zinc-blende ZnSe [F-43m], -4.5% biaxial strain in the (001) plane, other dimensions held | PET-MAD-S 1.6 (machine-learned potential) | energy relative to the unstrained cell: 42.50 meV/atom | mean in-plane stress, positive in tension: -7.388 GPa
8H-SiC [P63mc, #186], +1.6% [1-100] uniaxial strain, lateral dimensions fixed | PET-MAD-S 1.6+D3(BJ) (machine-learned potential) | energy relative to the unstrained cell: 3.791 meV/atom | uniaxial stress, positive in tension: 7.244 GPa
Bi3SbSeTe5 [Cm], +1% biaxial strain in the (100) plane | GFN1-xTB (tight binding) | energy relative to the unstrained cell: 1.087 meV/atom | mean in-plane stress, positive in tension: 0.578 GPa
hexagonal MgZnO2 [P-6m2, #187], biaxial ε∥ = -0.5%, (10-10) plane | r²SCAN | energy relative to the unstrained cell: 0.317 meV/atom | mean in-plane stress, positive in tension: -0.883 GPa
monoclinic NbMo3C2N2 [Pm, #6], biaxial ε∥ = -0.8%, (010) plane | PET-MAD-S 1.6 (machine-learned potential) | energy relative to the unstrained cell: 2.838 meV/atom | mean in-plane stress, positive in tension: -5.184 GPa
orthorhombic SnSi3Ge4 [Amm2, #38], biaxial ε∥ = -2%, (010) plane | LDA | energy relative to the unstrained cell: 9.426 meV/atom | mean in-plane stress, positive in tension: -3.326 GPa
cubic Ba2ZrTiO6 [Fm-3m, #225], biaxial ε∥ = +1.5%, (001) plane | PBEsol | energy relative to the unstrained cell: 6.577 meV/atom | mean in-plane stress, positive in tension: 4.976 GPa
MnP-type PtSi, +3% [100] uniaxial strain, lateral dimensions fixed | PET-OMAD-S (machine-learned potential) | energy relative to the unstrained cell: 9.537 meV/atom | uniaxial stress, positive in tension: 6.611 GPa
tetragonal Ge3C [P-4m2, #115], biaxial ε∥ = -1.2%, (110) plane | MACE-MPA-0 (machine-learned potential) | energy relative to the unstrained cell: 2.141 meV/atom | mean in-plane stress, positive in tension: -1.722 GPa
tetragonal Hf2GeSiO8 [I-4, #82], biaxial ε∥ = -2%, (100) plane | MACE-MPA-0 (machine-learned potential) | energy relative to the unstrained cell: 10.29 meV/atom | mean in-plane stress, positive in tension: -8.330 GPa
CuAu-ordered InGaSb2, biaxial ε∥ = -0.5%, (001) plane | PBE | energy relative to the unstrained cell: 0.338 meV/atom | mean in-plane stress, positive in tension: -0.321 GPa
rhombohedral ScInGa2O6 [R3, #146], biaxial ε∥ = +0.75%, (0001) plane | PET-MAD-S 1.6 (machine-learned potential) | energy relative to the unstrained cell: 1.476 meV/atom | mean in-plane stress, positive in tension: 2.968 GPa
rhombohedral Ca3WO6 [R-3, #148], biaxial ε∥ = +2%, (0001) plane | r²SCAN | energy relative to the unstrained cell: 6.099 meV/atom | mean in-plane stress, positive in tension: 3.627 GPa
hexagonal MoWS4 [P-6m2, #187], +2% biaxial (0001) strain at constant perpendicular cell length | optB88-vdW | energy relative to the unstrained cell: 12.51 meV/atom | mean in-plane stress, positive in tension: 5.215 GPa
cinnabar-type HgSe [P3221], -0.5% biaxial strain in the (0001) plane | PBE+D3(BJ) | energy relative to the unstrained cell: 0.182 meV/atom | mean in-plane stress, positive in tension: -0.204 GPa
monoclinic Ga5AlP6 [Cm, #8], [001]–[010] shear strain: +0.75% | GFN1-xTB (tight binding) | energy relative to the unstrained cell: 0.157 meV/atom | shear stress: 0.307 GPa
NaCl-type LuS, biaxial ε∥ = -2%, (110) plane | PBEsol | energy relative to the unstrained cell: 9.316 meV/atom | mean in-plane stress, positive in tension: -4.242 GPa
hexagonal Sc2GaAlO6 [P-6m2, #187], +1.6% [0001] uniaxial strain, lateral dimensions fixed | SevenNet-l3i5 (machine-learned potential) | energy relative to the unstrained cell: 2.277 meV/atom | uniaxial stress, positive in tension: 4.096 GPa
trigonal Sn5Si3 [P3m1, #156], +1.5% biaxial (0001) strain at constant perpendicular cell length | GFN1-xTB (tight binding) | energy relative to the unstrained cell: 5.067 meV/atom | mean in-plane stress, positive in tension: 1.872 GPa
HfZr2SnO8 [Amm2], +1% biaxial strain in the (010) plane, other dimensions held | PBE | energy relative to the unstrained cell: 1.984 meV/atom | mean in-plane stress, positive in tension: 3.128 GPa
monoclinic ZrWSn2Se4S4 [C2/m, #12], biaxial ε∥ = -0.75%, (100) plane | MACE-MPA-0 (machine-learned potential) | energy relative to the unstrained cell: 0.661 meV/atom | mean in-plane stress, positive in tension: -0.568 GPa
ceria (CeO2) [Fm-3m], +3% uniaxial strain along [111] | PET-OMat-S (machine-learned potential) | energy relative to the unstrained cell: 4.724 meV/atom | uniaxial stress, positive in tension: 3.630 GPa
4H-Ge, [1-100]–[11-20] shear strain: +5.4% | GFN1-xTB (tight binding) | energy relative to the unstrained cell: 7.010 meV/atom | shear stress: 1.629 GPa
trigonal MgCdZn2O4 [P3m1, #156], [11-20] axis strained uniaxially by -2% | PET-OMAD-S (machine-learned potential) | energy relative to the unstrained cell: 1.536 meV/atom | uniaxial stress, positive in tension: -1.913 GPa
TbN [Fm-3m], -0.8% uniaxial strain along [111] | PET-OMat-S (machine-learned potential) | energy relative to the unstrained cell: 0.837 meV/atom | uniaxial stress, positive in tension: -2.236 GPa
trigonal MoAlGe [P3212, #153], biaxial ε∥ = -1.2%, (0001) plane | CHGNet 0.3.0 (machine-learned potential) | energy relative to the unstrained cell: 1.434 meV/atom | mean in-plane stress, positive in tension: -1.177 GPa
tetragonal Si3Sn [P-4m2, #115], biaxial ε∥ = +1.6%, (001) plane | LDA | energy relative to the unstrained cell: 4.747 meV/atom | mean in-plane stress, positive in tension: 2.040 GPa
rhombohedral TiTaC2 [R-3m, #166], biaxial ε∥ = +1%, (0001) plane | SevenNet-0 (machine-learned potential) | energy relative to the unstrained cell: 2.645 meV/atom | mean in-plane stress, positive in tension: 3.939 GPa
tetragonal Ba3TiO5 [I4/mcm, #140], biaxial ε∥ = -0.5%, (110) plane | PET-OMAD-S+D3(BJ) (machine-learned potential) | energy relative to the unstrained cell: 0.355 meV/atom | mean in-plane stress, positive in tension: -0.710 GPa
Hf5AlSiC3 [R3m], -1% biaxial strain in the (0001) plane | SevenNet-0 (machine-learned potential) | energy relative to the unstrained cell: 2.347 meV/atom | mean in-plane stress, positive in tension: -2.426 GPa
orthorhombic Au3Ag3Sn2 [Amm2, #38], biaxial ε∥ = -1.2%, (001) plane | MACE-MPA-0 (machine-learned potential) | energy relative to the unstrained cell: 1.021 meV/atom | mean in-plane stress, positive in tension: -0.684 GPa
rhombohedral MnSnO3 [R3c, #161], biaxial ε∥ = -2%, (0001) plane | SevenNet-l3i5 (machine-learned potential) | energy relative to the unstrained cell: 8.403 meV/atom | mean in-plane stress, positive in tension: -5.486 GPa